compound; space group; case; method; remark; result
ordered In0.25Al0.75Sb0.25As0.75; Pm, No. 6; -; r2SCAN; -; electron effective mass 0.12 m_e
Sc4PdNi2Cu; R-3m; -0.5% biaxial strain in the (10-10) plane; MACE-MPA-0 (machine-learned potential); without LO-TO splitting; ω_max(Γ) 209 cm^-1
AuNiO2; P63/mmc, No. 194; -; r2SCAN; -; lowest optical phonon frequency at Γ (imaginary shown as negative) 56.80 cm^-1
AgAuPt2; P2/m, No. 10; +2% equibiaxial strain in (001); HSE06; -; atomic volume 16.4 Å^3/atom